With DD-r2SCANH, we obtain for α-strontium cyanamide (Pnma, No. 62) a theoretical largest Eg near the Fermi energy of 6.276 eV and a theoretical gap between the highest occupied and lowest unoccupied levels of 6.276 eV.